First-principles data

## gas-phase reaction WCl5(NMe2) → WCl4(NMe2) + Cl
ωB97M-V//PBE0-D3(BJ) results
bond dissociation enthalpy at 298 K: 197.2 kJ/mol
Gibbs energy of reaction at 298 K and 1 bar: 154 kJ/mol
Gibbs energy of reaction at 500 K and 1 bar: 125 kJ/mol
Gibbs energy of reaction at 700 K and 1 bar: 96 kJ/mol

## gas-phase reaction Ga(mmp)3 → Ga(mmp)2 + mmp, mmp: 1-methoxy-2-methyl-2-propoxo
ωB97M-V//PBE0-D3(BJ) results
remark: not checked against measurements
bond dissociation enthalpy at 298 K: 406.7 kJ/mol
Gibbs energy of reaction at 298 K and 1 bar: 340 kJ/mol
Gibbs energy of reaction at 500 K and 1 bar: 292 kJ/mol
Gibbs energy of reaction at 700 K and 1 bar: 245 kJ/mol

## the gas-phase reaction BMe2(NiPr2) → BMe2 + NiPr2
PBE0-D3(BJ) results
remark: not checked against measurements
bond dissociation enthalpy at 298 K: 478.9 kJ/mol
reaction entropy at 298 K and 1 bar: 217 J/(mol K)

## gas-phase reaction Mg(iBu)Cl → MgCl + iBu
r2SCAN-D4//PBE0-D3(BJ) results
remark: not checked against measurements
bond dissociation enthalpy at 298 K: 222.9 kJ/mol

## gas-phase reaction SiH3(iBu) → SiH3 + iBu
ωB97M-V//PBE0-D3(BJ) results
bond dissociation enthalpy at 298 K: 361.0 kJ/mol
Gibbs energy of reaction at 298 K and 1 bar: 310 kJ/mol
Gibbs energy of reaction at 500 K and 1 bar: 274 kJ/mol
Gibbs energy of reaction at 700 K and 1 bar: 238 kJ/mol

## gas-phase reaction BHCl2 → BHCl + Cl
ωB97M-V//PBE0-D3(BJ) results
remark: not checked against measurements
bond dissociation enthalpy at 298 K: 517.1 kJ/mol
Gibbs energy of reaction at 298 K and 1 bar: 476 kJ/mol
Gibbs energy of reaction at 500 K and 1 bar: 448 kJ/mol
Gibbs energy of reaction at 700 K and 1 bar: 420 kJ/mol

## the gas-phase reaction Ge(NMe2)2 → Ge(NMe2) + NMe2
ωB97M-V//PBE0-D3(BJ) results
remark: not checked against measurements
bond dissociation enthalpy at 298 K: 282.4 kJ/mol
Gibbs energy of reaction at 298 K and 1 bar: 227 kJ/mol
Gibbs energy of reaction at 500 K and 1 bar: 188 kJ/mol
Gibbs energy of reaction at 700 K and 1 bar: 151 kJ/mol

## gas-phase reaction HfCl2(NH2)2 → HfCl(NH2)2 + Cl
PBE0-D3(BJ) results
remark: not checked against measurements
bond dissociation enthalpy at 298 K: 511.7 kJ/mol
reaction entropy at 298 K and 1 bar: 133 J/(mol K)

## the gas-phase reaction Ru(Me-amd)2(CO)2 → Ru(Me-amd)2(CO) + CO, Me-amd: N,N'-dimethylacetamidinato
ωB97M-V//PBE0-D3(BJ) results
remark: this method missed its lab check
bond dissociation enthalpy at 298 K: 162.8 kJ/mol
Gibbs energy of reaction at 298 K and 1 bar: 114 kJ/mol
Gibbs energy of reaction at 500 K and 1 bar: 79 kJ/mol
Gibbs energy of reaction at 700 K and 1 bar: 45 kJ/mol

## gas-phase reaction Zn(dmae)2 → Zn(dmae) + dmae, dmae: 2-dimethylaminoethoxo
r2SCAN-D4//PBE0-D3(BJ) results
remark: not checked against measurements
bond dissociation enthalpy at 298 K: 369.9 kJ/mol

## gas-phase reaction Pt(C2H4)(CO)3 → Pt(C2H4)(CO)2 + CO
ωB97M(2)//PBE0-D3(BJ) results
remark: not checked against measurements
bond dissociation enthalpy at 298 K: 15.8 kJ/mol

## the gas-phase reaction InEt2(hmds) → InEt2 + hmds, hmds: bis(trimethylsilyl)amido
PBE0-D3(BJ) results
remark: not checked against measurements
bond dissociation enthalpy at 298 K: 340.4 kJ/mol
reaction entropy at 298 K and 1 bar: 221 J/(mol K)

## gas-phase reaction AgI → Ag + I
r2SCAN-D4//PBE0-D3(BJ) results
bond dissociation enthalpy at 298 K: 233.5 kJ/mol

## gas-phase reaction BCl2(NHMe) → BCl2 + NHMe
r2SCAN-D4//PBE0-D3(BJ) results
remark: not checked against measurements
bond dissociation enthalpy at 298 K: 510.1 kJ/mol

## the gas-phase reaction Fe(dmae)3 → Fe(dmae)2 + dmae, dmae: 2-dimethylaminoethoxo
PBE0-D3(BJ) results
remark: not checked against measurements; a ground state's spin is unsure
bond dissociation enthalpy at 298 K: 244.6 kJ/mol
reaction entropy at 298 K and 1 bar: 214 J/(mol K)

## the gas-phase reaction Ti(NCO)(NMe2)3 → Ti(NMe2)3 + NCO
PBE0-D3(BJ) results
remark: not checked against measurements
bond dissociation enthalpy at 298 K: 474.5 kJ/mol
reaction entropy at 298 K and 1 bar: 170 J/(mol K)

## gas-phase reaction AuMe3(PF3) → AuMe3 + PF3
PBE0-D3(BJ) results
remark: this method missed its lab check
bond dissociation enthalpy at 298 K: 115.6 kJ/mol
reaction entropy at 298 K and 1 bar: 162 J/(mol K)

## the gas-phase reaction B(NH2)(NMe2)2 → B(NMe2)2 + NH2
ωB97M-V//PBE0-D3(BJ) results
remark: not checked against measurements
bond dissociation enthalpy at 298 K: 523.5 kJ/mol
Gibbs energy of reaction at 298 K and 1 bar: 472 kJ/mol
Gibbs energy of reaction at 500 K and 1 bar: 437 kJ/mol
Gibbs energy of reaction at 700 K and 1 bar: 402 kJ/mol

## gas-phase reaction Hf(nPr)(NMe2)3 → Hf(NMe2)3 + nPr
PBE0-D3(BJ) results
remark: not checked against measurements
bond dissociation enthalpy at 298 K: 301.5 kJ/mol
reaction entropy at 298 K and 1 bar: 194 J/(mol K)

## the gas-phase reaction SiH4 → SiH3 + H
CCSD(T)//PBE0-D3(BJ) results
bond dissociation enthalpy at 298 K: 383.6 kJ/mol

## gas-phase reaction Zn(NH2)(NMe2) → Zn(NH2) + NMe2
r2SCAN-D4//PBE0-D3(BJ) results
remark: not checked against measurements
bond dissociation enthalpy at 298 K: 266.6 kJ/mol

## the gas-phase reaction SeMe(NCO) → SeMe + NCO
ωB97M(2)//PBE0-D3(BJ) results
remark: not checked against measurements
bond dissociation enthalpy at 298 K: 261.3 kJ/mol

## the gas-phase reaction SnF4(NHMe2) → SnF4 + HNMe2
CCSD(T)//PBE0-D3(BJ) results
remark: not checked against measurements
bond dissociation enthalpy at 298 K: 141.5 kJ/mol

## gas-phase reaction In(iPr)3 → In(iPr)2 + iPr
r2SCAN-D4//PBE0-D3(BJ) results
remark: not checked against measurements
bond dissociation enthalpy at 298 K: 181.5 kJ/mol

## gas-phase reaction HfCl2(OH)2 → HfCl2(OH) + OH
r2SCAN-D4//PBE0-D3(BJ) results
remark: not checked against measurements
bond dissociation enthalpy at 298 K: 538.3 kJ/mol

## gas-phase reaction MnI → Mn + I
ωB97M(2)//PBE0-D3(BJ) results
bond dissociation enthalpy at 298 K: 225.7 kJ/mol

## the gas-phase reaction PtBr3 → PtBr2 + Br
CCSD(T)//PBE0-D3(BJ) results
remark: not checked against measurements; spin-orbit coupling is treated only roughly; the program warned about an electronic state
bond dissociation enthalpy at 298 K: 155.8 kJ/mol

## gas-phase reaction Ni(CO)3 → Ni(CO)2 + CO
ωB97M(2)//PBE0-D3(BJ) results
remark: this method missed its lab check
bond dissociation enthalpy at 298 K: 165.5 kJ/mol

## the gas-phase reaction Y(triaz)3 → Y(triaz)2 + triaz, triaz: 1,3-diisopropyltriazenido
PBE0-D3(BJ) results
remark: not checked against measurements; the functionals disagree widely
bond dissociation enthalpy at 298 K: 467.8 kJ/mol
reaction entropy at 298 K and 1 bar: 259 J/(mol K)

## gas-phase reaction ZrCp(OH)3 → ZrCp(OH)2 + OH
ωB97M-V//PBE0-D3(BJ) results
remark: not checked against measurements
bond dissociation enthalpy at 298 K: 489.5 kJ/mol
Gibbs energy of reaction at 298 K and 1 bar: 453 kJ/mol
Gibbs energy of reaction at 500 K and 1 bar: 429 kJ/mol
Gibbs energy of reaction at 700 K and 1 bar: 405 kJ/mol

## gas-phase reaction GaMe3(C2H4) → GaMe3 + C2H4
CCSD(T)//PBE0-D3(BJ) results
remark: a ligand is only loosely held
bond dissociation enthalpy at 298 K: 22.5 kJ/mol

## gas-phase reaction TaCl(NMe2)4 → TaCl(NMe2)3 + NMe2
CCSD(T)//PBE0-D3(BJ) results
remark: not checked against measurements
bond dissociation enthalpy at 298 K: 307.0 kJ/mol